Calculated properties

Crystal  Case  Functional  Remark  Result
gas-phase reaction Si(CH3)3(OCH3) + cyclo[OSiH2OSiH2] → Si(CH3)3(OSiH2OSiH2OCH3)  second reactant: a molecular model of a siloxane ring of two Si; surface modeled: silica  PBE0-D3(BJ)//ωB97X-D3(BJ)  not checked against measurements  activation enthalpy at 298 K (from separated reactants, singlet path) 23.8 kJ/mol
the gas-phase reaction ZrBr4 + H2S → ZrBr3(SH) + HBr  -  r2SCAN-D4//PBE0-D3(BJ)  not checked against measurements; the saddle lies below the separated products; the barrier from the reactants' complex may be much higher  activation enthalpy at 298 K (one step, from separated reactants) 54.5 kJ/mol
gas-phase reaction Mn(EtCp)2 + HF → Mn(EtCp)F + EtCpH  -  ωB97M-V//PBE0-D3(BJ)  not checked against measurements; a ground state's spin is unsure; the products need a change of spin; the barrier from the reactants' complex may be much higher  activation enthalpy at 298 K (one step, from separated reactants) 118.2 kJ/mol; Gibbs energy of activation at 298 K and 1 bar (one step, from separated reactants) 156 kJ/mol; Gibbs energy of activation at 500 K and 1 bar (one step, from separated reactants) 183 kJ/mol; Gibbs energy of activation at 700 K and 1 bar (one step, from separated reactants) 211 kJ/mol
gas-phase reaction PCl3 + H2O → PCl2(OH) + HCl  -  r2SCAN-D4//PBE0-D3(BJ)  not checked against measurements; the barrier from the reactants' complex may be much higher  activation enthalpy at 298 K (one step, from separated reactants) 155.5 kJ/mol
VOCl3 + Al(CH3)3 → VO(CH3)Cl2 + Al(CH3)2Cl (gas-phase ligand exchange)  -  PW6B95-D3(BJ)//ωB97X-D3(BJ)  not checked against measurements  activation enthalpy at 298 K (from separated reactants, singlet path) -37.3 kJ/mol
protolytic cleavage of a ligand from TiF4 by (CH3)3CNH2 yielding Ti((CH3)3CNH)F3 and HF in the gas phase  -  PBE0-D3(BJ)//ωB97X-D3(BJ)  the same calculation in ωB97M-V missed its lab check on activation energies; the saddle lies below the separated products  activation enthalpy at 298 K (from separated reactants, singlet path) 55.6 kJ/mol
gas-phase addition Mo((CH3)3CN)2(N(CH3)2)2 + H2O → Mo((CH3)3CNH)((CH3)3CN)(N(CH3)2)2(OH)  -  ωB97M-V//ωB97X-D3(BJ)  not checked against measurements  activation enthalpy at 298 K (from separated reactants, singlet path) 43.4 kJ/mol
gas-phase reaction SnI4 + H2O → SnI3(OH) + HI  -  CCSD(T)//PBE0-D3(BJ)  not checked against measurements; the barrier from the reactants' complex may be much higher  activation enthalpy at 298 K (one step, from separated reactants) 92.1 kJ/mol